Relaxed structures from a DFT study of these cases:
- H2O adsorbed on a full inhibitor layer of trimethylamine (bound by NMe3 → C3H8N* + ½ H2; 3.2 per nm²) on bare Ru(0001)
- the reaction C3H8N* + H2O → NMe3 + OH* at a full inhibitor layer of trimethylamine (bound by NMe3 → C3H8N* + ½ H2; 3.2 per nm²) on bare Ru(0001)

They can include metastable forms and reference structures, such as a clean host or a free molecule. Learned potentials proposed many of the starting structures, and made any amorphous part.

A slab (C15H42N5ORu100), relaxed in r2SCAN+rVV10 with the first 50 atoms held:
163
Lattice="13.485 0 0 -6.7425 11.6784 0 0 0 25" pbc="T T F"
Ru 0 1.557 6
Ru 2.697 1.557 6
Ru 5.394 1.557 6
Ru 8.091 1.557 6
Ru 10.788 1.557 6
Ru -1.349 3.893 6
Ru 1.348 3.893 6
Ru 4.045 3.893 6
Ru 6.742 3.893 6
Ru 9.439 3.893 6
Ru -2.697 6.229 6
Ru 0 6.229 6
Ru 2.697 6.229 6
Ru 5.394 6.229 6
Ru 8.091 6.229 6
Ru -4.046 8.564 6
Ru -1.349 8.564 6
Ru 1.348 8.564 6
Ru 4.045 8.564 6
Ru 6.742 8.564 6
Ru -5.394 10.9 6
Ru -2.697 10.9 6
Ru 0 10.9 6
Ru 2.697 10.9 6
Ru 5.394 10.9 6
Ru 1.348 0.779 8.126
Ru 4.045 0.779 8.126
Ru 6.742 0.779 8.126
Ru 9.439 0.779 8.126
Ru 12.136 0.779 8.126
Ru 0 3.114 8.126
Ru 2.697 3.114 8.126
Ru 5.394 3.114 8.126
Ru 8.091 3.114 8.126
Ru 10.788 3.114 8.126
Ru -1.349 5.45 8.126
Ru 1.348 5.45 8.126
Ru 4.045 5.45 8.126
Ru 6.742 5.45 8.126
Ru 9.439 5.45 8.126
Ru -2.697 7.786 8.126
Ru 0 7.786 8.126
Ru 2.697 7.786 8.126
Ru 5.394 7.786 8.126
Ru 8.091 7.786 8.126
Ru -4.046 10.121 8.126
Ru -1.349 10.121 8.126
Ru 1.348 10.121 8.126
Ru 4.045 10.121 8.126
Ru 6.742 10.121 8.126
Ru 0.001 1.556 10.231
Ru 5.389 1.565 10.238
Ru 8.099 1.571 10.239
Ru 4.04 3.89 10.245
Ru 6.752 3.894 10.229
Ru 9.443 3.889 10.248
Ru -2.696 6.218 10.239
Ru 8.095 6.23 10.25
Ru -4.06 8.559 10.236
Ru 1.339 8.571 10.238
Ru 6.74 8.566 10.23
Ru -5.393 10.894 10.245
Ru 5.406 10.915 10.235
Ru 10.803 1.55 10.261
Ru 2.699 1.571 10.256
Ru -1.347 3.891 10.262
Ru 1.353 3.884 10.264
Ru -0.006 6.231 10.259
Ru 2.694 6.222 10.251
Ru 5.394 6.231 10.254
Ru -1.338 8.561 10.262
Ru 4.049 8.565 10.254
Ru -2.698 10.891 10.255
Ru -0.003 10.895 10.25
Ru 2.684 10.905 10.262
Ru 4.04 0.725 12.275
Ru 1.369 0.783 12.276
Ru 6.748 0.78 12.306
Ru 9.43 0.794 12.347
Ru -0.015 3.104 12.299
Ru 5.341 3.124 12.325
Ru 8.052 3.077 12.326
Ru 10.835 3.112 12.294
Ru -1.326 5.418 12.29
Ru 1.324 5.42 12.283
Ru 4.06 5.484 12.282
Ru 6.719 5.461 12.281
Ru 5.412 7.736 12.282
Ru -2.725 7.803 12.299
Ru 2.703 7.781 12.315
Ru 8.148 7.767 12.349
Ru -1.377 10.141 12.286
Ru 4.08 10.143 12.283
Ru 6.774 10.098 12.334
Ru -4.027 10.154 12.282
Ru 12.157 0.731 12.39
Ru 2.707 3.123 12.402
Ru 9.435 5.418 12.35
Ru -0.011 7.768 12.361
Ru 1.365 10.048 12.353
C 7.725 1.984 14.114
C -4.207 7.451 14.133
C 1.694 8.865 14.133
C 5.132 11.195 14.146
H 6.916 1.158 14.159
H -3.112 7.805 14.177
H 2.517 8.045 14.167
H 4.237 10.474 14.179
C 4.809 3.079 14.382
N 8.968 1.302 14.544
H 10.066 3.091 14.471
N 9.323 6.018 14.523
N 0.443 8.153 14.512
N 6.316 10.359 14.475
N 3.334 3.13 14.567
H 7.224 5.936 14.63
H -0.669 9.942 14.642
H 0.771 0.376 14.664
H 5.229 8.567 14.717
H 3.117 1.052 14.832
H 5.178 2.16 14.845
H -0.6 2.424 14.824
H -0.541 3.912 14.818
H 3.297 5.227 14.761
H -2.098 5.988 14.836
H 1.355 6.302 14.806
H 7.345 2.636 14.919
H 5.266 3.936 14.891
H 11.623 0.162 15.002
H -4.621 8.065 14.951
H 2.058 9.472 14.973
H 1.197 11.259 15.109
C 9.861 2.273 15.174
C 8.095 5.646 15.232
C -0.466 9.045 15.239
C -6.178 11.137 15.221
C 2.945 4.341 15.3
C 5.957 9.173 15.269
H -5.253 10.566 15.318
C 2.865 1.979 15.354
O -0.485 3.168 15.445
H 1.859 4.364 15.384
H 8.078 4.572 15.403
C -3.008 5.749 15.393
C 0.721 6.99 15.363
H -1.404 8.528 15.436
H 6.846 8.571 15.447
C 8.662 0.267 15.539
H 10.796 1.814 15.476
H 1.786 2.056 15.477
H -0.207 6.484 15.623
H 10.512 4.702 15.681
H 2.827 11.404 15.813
H 9.374 2.702 16.065
H 8.043 6.175 16.197
H -0.009 9.349 16.194
H 5.52 9.484 16.23
H -6.57 11.401 16.215
H 3.349 1.988 16.342
H 3.394 4.328 16.304
H -3.066 6.372 16.298
H 1.235 7.307 16.282
H 8.238 0.733 16.44

A slab (C15H42N5ORu100), relaxed in r2SCAN+rVV10 with the first 50 atoms held:
163
Lattice="13.485 0 0 -6.7425 11.6784 0 0 0 25" pbc="T T F"
Ru 0 1.557 6
Ru 2.697 1.557 6
Ru 5.394 1.557 6
Ru 8.091 1.557 6
Ru 10.788 1.557 6
Ru -1.349 3.893 6
Ru 1.348 3.893 6
Ru 4.045 3.893 6
Ru 6.742 3.893 6
Ru 9.439 3.893 6
Ru -2.697 6.229 6
Ru 0 6.229 6
Ru 2.697 6.229 6
Ru 5.394 6.229 6
Ru 8.091 6.229 6
Ru -4.046 8.564 6
Ru -1.349 8.564 6
Ru 1.348 8.564 6
Ru 4.045 8.564 6
Ru 6.742 8.564 6
Ru -5.394 10.9 6
Ru -2.697 10.9 6
Ru 0 10.9 6
Ru 2.697 10.9 6
Ru 5.394 10.9 6
Ru 1.348 0.779 8.126
Ru 4.045 0.779 8.126
Ru 6.742 0.779 8.126
Ru 9.439 0.779 8.126
Ru 12.136 0.779 8.126
Ru 0 3.114 8.126
Ru 2.697 3.114 8.126
Ru 5.394 3.114 8.126
Ru 8.091 3.114 8.126
Ru 10.788 3.114 8.126
Ru -1.349 5.45 8.126
Ru 1.348 5.45 8.126
Ru 4.045 5.45 8.126
Ru 6.742 5.45 8.126
Ru 9.439 5.45 8.126
Ru -2.697 7.786 8.126
Ru 0 7.786 8.126
Ru 2.697 7.786 8.126
Ru 5.394 7.786 8.126
Ru 8.091 7.786 8.126
Ru -4.046 10.121 8.126
Ru -1.349 10.121 8.126
Ru 1.348 10.121 8.126
Ru 4.045 10.121 8.126
Ru 6.742 10.121 8.126
Ru -0.009 1.552 10.239
Ru 5.394 1.564 10.245
Ru 8.103 1.568 10.238
Ru 10.788 1.556 10.236
Ru 6.754 3.894 10.229
Ru 9.444 3.89 10.244
Ru -2.697 6.219 10.236
Ru 2.698 6.223 10.246
Ru -4.061 8.563 10.242
Ru 1.341 8.572 10.239
Ru 4.057 8.563 10.247
Ru 6.739 8.558 10.236
Ru -5.392 10.885 10.244
Ru 5.397 10.907 10.244
Ru 2.705 1.572 10.269
Ru -1.351 3.889 10.261
Ru 1.358 3.883 10.266
Ru 4.039 3.889 10.252
Ru -0.002 6.233 10.256
Ru 5.395 6.232 10.256
Ru 8.096 6.231 10.251
Ru -1.335 8.562 10.262
Ru -2.7 10.893 10.257
Ru 0.001 10.895 10.253
Ru 2.693 10.902 10.261
Ru 4.067 0.724 12.28
Ru 1.337 0.79 12.294
Ru 6.766 0.775 12.306
Ru 5.352 3.117 12.328
Ru 8.073 3.068 12.328
Ru 10.834 3.11 12.285
Ru -0.015 3.15 12.294
Ru -1.326 5.423 12.284
Ru 1.334 5.427 12.281
Ru 9.439 5.413 12.347
Ru 4.067 5.485 12.287
Ru 6.72 5.458 12.282
Ru 5.411 7.748 12.289
Ru -2.725 7.802 12.298
Ru 2.712 7.784 12.314
Ru -4.012 10.15 12.287
Ru -1.378 10.141 12.287
Ru 4.067 10.121 12.269
Ru 6.739 10.09 12.333
Ru 9.469 0.766 12.359
Ru 12.212 0.774 12.355
Ru 2.722 3.14 12.409
Ru -0.006 7.767 12.362
Ru 8.147 7.763 12.359
Ru 1.376 10.047 12.358
C 7.779 1.987 14.126
C -4.183 7.419 14.126
C 1.705 8.856 14.133
C -0.197 0.375 14.158
H 0.898 0.678 14.206
H 6.955 1.181 14.168
H -3.083 7.762 14.17
H 2.528 8.035 14.164
C 4.829 2.971 14.381
N 9.004 1.26 14.537
H 10.172 3.004 14.491
N 9.333 5.987 14.515
N 0.454 8.146 14.511
H 4.443 10.576 14.475
N 6.544 10.604 14.486
N 3.366 3.136 14.588
H 7.231 5.917 14.625
H -0.666 9.929 14.645
H -0.005 4.183 14.655
H 3.479 5.239 14.736
H 5.119 1.997 14.781
H -2.085 5.899 14.833
H 1.381 6.305 14.805
H 3.03 1.087 14.912
H 7.425 2.642 14.941
H -1.033 3.151 14.942
H 5.366 3.751 14.934
H -4.585 8.026 14.948
H -4.893 10.432 14.929
H 12.892 0.961 15.005
H 2.072 9.457 14.977
C 5.275 10.208 15.099
H 1.186 11.241 15.081
C 9.955 2.168 15.172
C 8.103 5.63 15.228
C -0.457 9.033 15.242
H 5.221 9.121 15.176
C 3.098 4.385 15.309
H 10.873 1.631 15.41
C 2.824 2.038 15.408
O -0.337 3.644 15.402
H 8.083 4.558 15.413
C -3.005 5.713 15.391
C 0.734 6.982 15.361
H -1.392 8.511 15.441
C -5.858 10.258 15.415
C 8.668 0.224 15.521
H 1.749 2.176 15.523
H 2.027 4.49 15.456
H -0.189 6.463 15.613
H 10.479 4.678 15.717
H 7.542 9.206 15.685
H 2.816 11.336 15.791
H 9.524 2.583 16.098
H 5.177 10.665 16.097
H 8.053 6.171 16.185
H 0.001 9.338 16.196
H 3.598 4.361 16.288
H -3.044 6.368 16.275
H 1.241 7.301 16.284
H -5.933 10.873 16.323
H 8.253 0.694 16.425
H 3.305 2.045 16.397

A slab (C15H40N5Ru100), relaxed in r2SCAN+rVV10 with the first 50 atoms held:
160
Lattice="13.485 0 0 -6.7425 11.6784 0 0 0 25" pbc="T T F"
Ru 0 1.557 6
Ru 2.697 1.557 6
Ru 5.394 1.557 6
Ru 8.091 1.557 6
Ru 10.788 1.557 6
Ru -1.349 3.893 6
Ru 1.348 3.893 6
Ru 4.045 3.893 6
Ru 6.742 3.893 6
Ru 9.439 3.893 6
Ru -2.697 6.229 6
Ru 0 6.229 6
Ru 2.697 6.229 6
Ru 5.394 6.229 6
Ru 8.091 6.229 6
Ru -4.046 8.564 6
Ru -1.349 8.564 6
Ru 1.348 8.564 6
Ru 4.045 8.564 6
Ru 6.742 8.564 6
Ru -5.394 10.9 6
Ru -2.697 10.9 6
Ru 0 10.9 6
Ru 2.697 10.9 6
Ru 5.394 10.9 6
Ru 1.348 0.779 8.126
Ru 4.045 0.779 8.126
Ru 6.742 0.779 8.126
Ru 9.439 0.779 8.126
Ru 12.136 0.779 8.126
Ru 0 3.114 8.126
Ru 2.697 3.114 8.126
Ru 5.394 3.114 8.126
Ru 8.091 3.114 8.126
Ru 10.788 3.114 8.126
Ru -1.349 5.45 8.126
Ru 1.348 5.45 8.126
Ru 4.045 5.45 8.126
Ru 6.742 5.45 8.126
Ru 9.439 5.45 8.126
Ru -2.697 7.786 8.126
Ru 0 7.786 8.126
Ru 2.697 7.786 8.126
Ru 5.394 7.786 8.126
Ru 8.091 7.786 8.126
Ru -4.046 10.121 8.126
Ru -1.349 10.121 8.126
Ru 1.348 10.121 8.126
Ru 4.045 10.121 8.126
Ru 6.742 10.121 8.126
Ru 0.001 1.559 10.232
Ru 5.39 1.565 10.24
Ru 8.098 1.571 10.24
Ru 4.041 3.889 10.245
Ru 6.751 3.895 10.228
Ru 9.443 3.89 10.248
Ru -2.696 6.217 10.24
Ru 8.094 6.23 10.25
Ru -4.059 8.56 10.234
Ru 1.339 8.57 10.238
Ru 6.74 8.565 10.229
Ru -5.392 10.893 10.245
Ru 5.406 10.915 10.234
Ru 10.804 1.549 10.258
Ru 2.699 1.571 10.255
Ru -1.343 3.889 10.262
Ru 1.35 3.882 10.267
Ru -0.006 6.23 10.261
Ru 2.694 6.223 10.251
Ru 5.394 6.23 10.253
Ru -1.338 8.562 10.261
Ru 4.048 8.564 10.252
Ru -2.697 10.891 10.255
Ru -0.003 10.897 10.252
Ru 2.684 10.904 10.26
Ru 4.042 0.725 12.274
Ru 1.368 0.784 12.275
Ru 6.751 0.779 12.309
Ru 9.433 0.795 12.343
Ru -0.02 3.101 12.308
Ru 5.34 3.125 12.33
Ru 8.052 3.08 12.325
Ru 10.84 3.111 12.292
Ru -1.325 5.417 12.29
Ru 1.325 5.419 12.284
Ru 4.061 5.485 12.28
Ru 6.718 5.462 12.28
Ru 5.412 7.735 12.281
Ru -2.725 7.803 12.298
Ru 2.703 7.782 12.315
Ru 8.148 7.767 12.349
Ru -1.378 10.143 12.286
Ru 4.08 10.142 12.282
Ru 6.774 10.097 12.331
Ru -4.026 10.156 12.282
Ru 12.158 0.728 12.384
Ru 2.704 3.123 12.396
Ru 9.435 5.418 12.35
Ru -0.01 7.77 12.36
Ru 1.366 10.052 12.353
C 7.748 2 14.125
C -4.206 7.456 14.131
C 1.694 8.874 14.134
C 5.128 11.182 14.138
H 6.946 1.173 14.178
H -3.11 7.808 14.172
H 2.518 8.055 14.168
H 4.235 10.461 14.181
C 4.801 3.071 14.39
H 10.027 3.147 14.44
N 9.001 1.323 14.538
N 9.324 6.024 14.528
N 0.443 8.163 14.509
N 6.314 10.35 14.47
N 3.323 3.129 14.563
H 7.226 5.94 14.639
H -0.664 9.954 14.643
H 0.727 0.39 14.671
H 5.238 8.552 14.71
H 3.108 1.052 14.825
H 3.304 5.224 14.763
H -2.094 5.964 14.83
H 1.37 6.324 14.801
H 5.164 2.15 14.853
H 7.378 2.657 14.931
H 5.256 3.926 14.904
H 11.627 0.161 14.986
H -4.614 8.073 14.952
H 2.055 9.482 14.976
C 9.908 2.303 15.135
H 1.246 11.28 15.128
C 8.099 5.658 15.244
C -0.467 9.053 15.238
C -6.186 11.136 15.214
H 10.882 1.867 15.342
C 2.838 1.979 15.337
C 2.927 4.34 15.288
H 1.838 4.386 15.328
C 5.962 9.163 15.262
H -5.248 10.585 15.29
H 1.753 2.04 15.414
H 8.082 4.586 15.427
C -3.006 5.764 15.398
C 0.717 6.996 15.354
H -1.408 8.539 15.429
H 6.855 8.565 15.439
C 8.714 0.294 15.546
H -0.21 6.474 15.586
H 10.491 4.726 15.721
H 2.883 11.435 15.813
H 9.473 2.691 16.07
H 8.047 6.198 16.203
H -0.012 9.351 16.195
H 5.522 9.47 16.223
H 6.914 11.372 16.219
H 3.285 1.992 16.342
H 3.341 4.319 16.308
H -3.048 6.417 16.283
H 1.21 7.31 16.287
H 8.297 0.764 16.448

A slab (C12H33N4ORu100), relaxed in r2SCAN+rVV10 with the first 50 atoms held:
150
Lattice="13.485 0 0 -6.7425 11.6784 0 0 0 25" pbc="T T F"
Ru 0 1.557 6
Ru 2.697 1.557 6
Ru 5.394 1.557 6
Ru 8.091 1.557 6
Ru 10.788 1.557 6
Ru -1.349 3.893 6
Ru 1.348 3.893 6
Ru 4.045 3.893 6
Ru 6.742 3.893 6
Ru 9.439 3.893 6
Ru -2.697 6.229 6
Ru 0 6.229 6
Ru 2.697 6.229 6
Ru 5.394 6.229 6
Ru 8.091 6.229 6
Ru -4.046 8.564 6
Ru -1.349 8.564 6
Ru 1.348 8.564 6
Ru 4.045 8.564 6
Ru 6.742 8.564 6
Ru -5.394 10.9 6
Ru -2.697 10.9 6
Ru 0 10.9 6
Ru 2.697 10.9 6
Ru 5.394 10.9 6
Ru 1.348 0.779 8.126
Ru 4.045 0.779 8.126
Ru 6.742 0.779 8.126
Ru 9.439 0.779 8.126
Ru 12.136 0.779 8.126
Ru 0 3.114 8.126
Ru 2.697 3.114 8.126
Ru 5.394 3.114 8.126
Ru 8.091 3.114 8.126
Ru 10.788 3.114 8.126
Ru -1.349 5.45 8.126
Ru 1.348 5.45 8.126
Ru 4.045 5.45 8.126
Ru 6.742 5.45 8.126
Ru 9.439 5.45 8.126
Ru -2.697 7.786 8.126
Ru 0 7.786 8.126
Ru 2.697 7.786 8.126
Ru 5.394 7.786 8.126
Ru 8.091 7.786 8.126
Ru -4.046 10.121 8.126
Ru -1.349 10.121 8.126
Ru 1.348 10.121 8.126
Ru 4.045 10.121 8.126
Ru 6.742 10.121 8.126
Ru 10.793 1.55 10.249
Ru 0.006 1.564 10.249
Ru 2.693 1.56 10.243
Ru 5.399 1.555 10.235
Ru 8.1 1.564 10.238
Ru 4.047 3.881 10.243
Ru 6.751 3.892 10.231
Ru -2.696 6.22 10.241
Ru 5.396 6.238 10.249
Ru 8.093 6.237 10.247
Ru -4.065 8.564 10.239
Ru 1.344 8.571 10.247
Ru 6.73 8.567 10.226
Ru -1.336 3.89 10.263
Ru 1.352 3.885 10.26
Ru 9.442 3.893 10.257
Ru -0.002 6.229 10.254
Ru 2.699 6.226 10.269
Ru -1.34 8.567 10.262
Ru 4.051 8.565 10.254
Ru -5.397 10.892 10.25
Ru -2.697 10.89 10.257
Ru 0 10.9 10.259
Ru 2.691 10.9 10.254
Ru 5.392 10.902 10.262
Ru 1.346 0.738 12.281
Ru 4.045 0.739 12.28
Ru 12.165 0.731 12.288
Ru 6.757 0.79 12.321
Ru 2.699 3.089 12.349
Ru 8.057 3.076 12.328
Ru 10.801 3.126 12.281
Ru 5.354 3.161 12.314
Ru 1.324 5.446 12.282
Ru 4.064 5.433 12.32
Ru -1.337 5.462 12.277
Ru 6.748 5.472 12.273
Ru -2.729 7.811 12.301
Ru 2.698 7.79 12.322
Ru 5.417 7.793 12.295
Ru -1.374 10.142 12.289
Ru 4.097 10.126 12.292
Ru 6.746 10.11 12.301
Ru -4.05 10.166 12.294
Ru 9.465 0.769 12.358
Ru -0.021 3.11 12.354
Ru 9.426 5.439 12.35
Ru -0.017 7.776 12.369
Ru 8.132 7.794 12.357
Ru 1.381 10.053 12.356
C 7.783 1.993 14.143
C -4.237 7.477 14.143
C 1.692 8.871 14.141
H 6.968 1.181 14.206
C 4.59 3.848 14.18
H -3.152 7.839 14.202
H 2.491 8.029 14.18
O -0.393 2.935 14.324
H 4.343 4.954 14.274
H 10.122 3.097 14.39
H 4.3 1.247 14.462
N 9.046 1.294 14.49
N 3.327 3.129 14.489
N 9.291 6.039 14.519
N 0.417 8.199 14.515
H -0.688 3.811 14.609
H 7.191 5.944 14.608
H -0.646 10.022 14.597
H -2.131 5.973 14.833
H 1.265 6.332 14.862
H 8.788 8.085 14.939
H 7.452 2.648 14.968
H 5.336 3.715 14.984
H 2.319 4.87 15
H 2.071 9.468 14.979
C 3.596 1.819 15.089
C 10.029 2.22 15.053
H 1.302 11.257 15.11
H 2.666 1.262 15.194
H 10.999 1.739 15.16
C 8.06 5.659 15.218
C -0.48 9.128 15.213
C 2.462 3.875 15.413
H 8.051 4.585 15.391
C -3.047 5.761 15.393
C 0.649 7.05 15.398
H -1.435 8.641 15.404
C 8.829 0.232 15.479
H 1.496 3.373 15.487
H 3.009 11.344 15.612
H 10.441 4.717 15.698
H -0.299 6.579 15.655
H 9.676 2.589 16.031
H 4.072 1.95 16.074
H 7.99 6.194 16.177
H -0.03 9.438 16.169
H -3.09 6.398 16.289
H 1.161 7.372 16.316
H 8.523 0.675 16.438
H 2.945 3.954 16.397

A slab (C12H33N4ORu100), relaxed in r2SCAN+rVV10 with the first 50 atoms held:
150
Lattice="13.485 0 0 -6.7425 11.6784 0 0 0 25" pbc="T T F"
Ru 0 1.557 6
Ru 2.697 1.557 6
Ru 5.394 1.557 6
Ru 8.091 1.557 6
Ru 10.788 1.557 6
Ru -1.348 3.893 6
Ru 1.348 3.893 6
Ru 4.045 3.893 6
Ru 6.742 3.893 6
Ru 9.44 3.893 6
Ru -2.697 6.228 6
Ru 0 6.228 6
Ru 2.697 6.228 6
Ru 5.394 6.228 6
Ru 8.091 6.228 6
Ru -4.045 8.564 6
Ru -1.348 8.564 6
Ru 1.348 8.564 6
Ru 4.045 8.564 6
Ru 6.742 8.564 6
Ru -5.394 10.9 6
Ru -2.697 10.9 6
Ru 0 10.9 6
Ru 2.697 10.9 6
Ru 5.394 10.9 6
Ru 1.348 0.779 8.126
Ru 4.045 0.779 8.126
Ru 6.742 0.779 8.126
Ru 9.44 0.779 8.126
Ru 12.136 0.779 8.126
Ru 0 3.114 8.126
Ru 2.697 3.114 8.126
Ru 5.394 3.114 8.126
Ru 8.091 3.114 8.126
Ru 10.788 3.114 8.126
Ru -1.348 5.45 8.126
Ru 1.348 5.45 8.126
Ru 4.045 5.45 8.126
Ru 6.742 5.45 8.126
Ru 9.44 5.45 8.126
Ru -2.697 7.786 8.126
Ru 0 7.786 8.126
Ru 2.697 7.786 8.126
Ru 5.394 7.786 8.126
Ru 8.091 7.786 8.126
Ru -4.045 10.121 8.126
Ru -1.348 10.121 8.126
Ru 1.348 10.121 8.126
Ru 4.045 10.121 8.126
Ru 6.742 10.121 8.126
Ru 0.002 1.549 10.23
Ru 5.399 1.556 10.242
Ru 8.101 1.564 10.24
Ru 4.048 3.884 10.243
Ru 6.752 3.891 10.234
Ru 9.443 3.895 10.248
Ru -2.698 6.224 10.241
Ru 8.095 6.233 10.247
Ru -4.062 8.563 10.245
Ru 1.343 8.571 10.247
Ru 6.732 8.56 10.225
Ru -5.388 10.897 10.244
Ru 10.794 1.546 10.264
Ru 2.696 1.556 10.255
Ru -1.349 3.893 10.26
Ru 1.351 3.885 10.258
Ru -0.003 6.234 10.258
Ru 2.703 6.226 10.266
Ru 5.394 6.232 10.25
Ru -1.338 8.565 10.264
Ru 4.054 8.565 10.254
Ru -2.697 10.89 10.256
Ru 0 10.9 10.259
Ru 2.691 10.897 10.251
Ru 5.382 10.908 10.251
Ru 4.043 0.735 12.28
Ru 1.31 0.761 12.321
Ru 6.765 0.788 12.321
Ru 9.466 0.768 12.35
Ru 12.2 0.761 12.338
Ru 2.694 3.097 12.347
Ru 8.065 3.076 12.329
Ru 10.819 3.129 12.283
Ru -0.017 3.153 12.282
Ru 5.357 3.163 12.321
Ru -1.32 5.428 12.288
Ru 1.324 5.428 12.282
Ru 4.056 5.424 12.332
Ru 6.749 5.468 12.275
Ru -2.732 7.813 12.302
Ru 2.709 7.799 12.315
Ru 5.414 7.787 12.297
Ru -1.373 10.14 12.291
Ru 4.1 10.118 12.292
Ru 6.744 10.055 12.266
Ru -4.036 10.151 12.292
Ru 9.435 5.428 12.354
Ru -0.01 7.775 12.362
Ru 8.137 7.792 12.365
Ru 1.382 10.052 12.358
O 0.019 0.856 14.055
C -4.219 7.461 14.143
C 1.699 8.87 14.137
H 6.997 1.196 14.212
C 7.813 2.005 14.153
C 4.554 3.832 14.194
H -3.135 7.826 14.207
H 2.512 8.042 14.17
H 4.28 4.929 14.3
H 4.355 1.231 14.433
H 10.182 3.087 14.388
N 9.075 1.296 14.488
N 3.307 3.073 14.479
N 9.31 6.025 14.523
N 0.436 8.176 14.51
H -6.723 11.672 14.495
H 7.21 5.935 14.622
H -0.659 9.976 14.616
H -2.11 5.955 14.836
H 1.366 6.349 14.841
H 8.803 8.071 14.936
C 10.074 2.208 15.046
H 7.491 2.657 14.984
H 5.299 3.7 14.999
H 2.184 4.746 14.995
H 2.071 9.467 14.98
H 2.703 1.169 15.131
H 11.034 1.702 15.148
C 3.614 1.76 15.057
H 1.319 11.266 15.108
C 8.081 5.652 15.229
C -0.47 9.082 15.224
C 2.394 3.762 15.4
H 8.071 4.578 15.405
C -3.025 5.753 15.397
C 0.696 7.019 15.375
H -1.414 8.576 15.421
C 8.857 0.231 15.472
H 1.461 3.199 15.467
H -0.232 6.492 15.591
H 3.031 11.33 15.59
H 10.463 4.711 15.707
H 9.735 2.578 16.027
H 4.069 1.888 16.051
H 8.018 6.188 16.187
H -0.015 9.392 16.177
H -3.07 6.395 16.289
H 1.167 7.346 16.314
H 8.568 0.669 16.438
H 2.854 3.856 16.394
